MgGeAs2 (I-42d), +2.4% biaxial strain in the (100) plane by DFT (PBEsol) → electron effective mass 0.06 electron masses